Simulation summary

When Cd2Sn2S3Se (space group Cm) is calculated with PBEsol, the ⟨d_NN⟩ (Cd site, 6-fold coordination) is 2.779 Å.
We ran r2SCAN on BaSr2Cd2O5 (space group C2/m) and found that its ⟨d_NN⟩ (Cd site, 6-fold coordination) is 2.456 Å.
When Cd₆Se₂Te₃S (space group C2, No. 5) is calculated with PBEsol, the ⟨d_NN⟩ (Cd site, 6-fold coordination) is 2.906 Å.
When CdSrBaB₂O₆ (space group Cm, No. 8) is calculated with r2SCAN, the ⟨d_NN⟩ (Cd site, 6-fold coordination) is 2.307 Å.
We ran r2SCAN on Sn₃Cd₃Se₂Te₄ (space group C2/m, No. 12) and found that its ⟨d_NN⟩ (Cd site, 6-fold coordination) is 3.002 Å.
When Zn₂CdMgBa₂Se₆ (space group C2/m, No. 12) is calculated with r2SCAN, the ⟨d_NN⟩ (Cd site, 6-fold coordination) is 2.874 Å.
When CdLi₂I₄ (space group C2/m, No. 12) is calculated with HSE06, the ⟨d_NN⟩ (Cd site, 6-fold coordination) is 3.026 Å.
When Y₄CdSe₇ (space group Cm, No. 8) is calculated with PBEsol, the ⟨d_NN⟩ (Cd site, 6-fold coordination) is 2.808 Å.